Calculated properties

r2SCAN gives Rh2BeH2 (I4/mmm) a theoretical density of 8.72 g/cm³, a decomposition energy ΔE$_{d}$ (compound minus competing phases) of 46 meV atom⁻¹, a cohesive energy per atom of 4.08 eV/atom and a total DOS at the Fermi energy of 0.35 per eV per atom.
r2SCAN predicts that Mg$_{3}$V$_{2}$O$_{8}$ (#64) has a theoretical density of 3.52 g/cm³, a decomposition energy ΔE$_{d}$ (compound minus competing phases) of -28 meV atom⁻¹ and a cohesive energy per atom of 5.70 eV/atom. In experiments on it, the density is 3.473 g/cm³ (orthorhombic, calculated from X-ray cell).
r2SCAN predicts that LiCdGa (#194) has a theoretical density of 5.62 g/cm³, a cohesive energy per atom of 2.02 eV/atom and a total DOS at the Fermi energy of 0.26 per eV per atom.
r2SCAN predicts that Li$_{5}$N$_{2}$H$_{2}$Br (#139) has a theoretical density of 2.08 g/cm³, a decomposition energy ΔE$_{d}$ (compound minus competing phases) of 47 meV atom⁻¹ and a cohesive energy per atom of 3.11 eV/atom.
r2SCAN gives Li$_{2}$VWO$_{6}$ (#1) a theoretical density of 5.79 g/cm³, a decomposition energy ΔE$_{d}$ (compound minus competing phases) of 29 meV atom⁻¹ and a cohesive energy per atom of 5.74 eV/atom.
r2SCAN gives Li$_{5}$Nb$_{5}$W$_{3}$O$_{24}$ (#146) a theoretical density of 5.67 g/cm³, a decomposition energy ΔE$_{d}$ (compound minus competing phases) of 12 meV atom⁻¹ and a cohesive energy per atom of 6.21 eV/atom.
r2SCAN predicts that LiTaOF4 (Pnma) has a theoretical density of 3.84 g/cm³, a decomposition energy ΔE$_{d}$ (compound minus competing phases) of 4 meV atom⁻¹ and a cohesive energy per atom of 5.66 eV/atom.
r2SCAN+rVV10 gives TlAuS (#51) a theoretical density of 9.29 g/cm³, a decomposition energy ΔE$_{d}$ (compound minus competing phases) of 22 meV atom⁻¹ and a cohesive energy per atom of 3.37 eV/atom.